With AMSET without the carriers' screening of phonons (r2SCAN's bands fitted to HSE06's, with spin-orbit coupling), we obtain for ZnBa2N2 (I4/mmm) (temperature: 600, bands: hse06, carriers: electrons, doping: 19) a mobility of electrons at 600 K by AMSET of 7 cm²/(V s), a mobility of electrons at 600 K by AMSET along the second-best axis of 4 cm²/(V s), a share of polar phonons in the pure crystal's scattering of electrons at 600 K of 96 %, a rate at which polar phonons scatter electrons in the pure crystal at 600 K of 381.1 per ps, a mobility with 10¹⁹ electrons per cm³ at 600 K by AMSET of 7 cm²/(V s) and a conductivity with 10¹⁹ electrons per cm³ at 600 K by AMSET of 11 S/cm.